Simulation summary

According to r2SCAN, interstitial Cu at the core of the pure-edge Lomer dislocation with P core atoms in gallium phosphide (GaP) (F-43m, No. 216) (Burgers vector 1/2⟨110⟩, line along ⟨110⟩, glide plane (001), core structure: 5/7 ring, one defect per 15.4 Å of line) (remark: the crystal between the cell's cores is strongly sheared) has a d$_{NN}$(Cu), bulk, q = +1 of 2.39 Å and a net charge on the copper atom from Löwdin population analysis, for the bulk defect with total charge +1 of 0.88 e.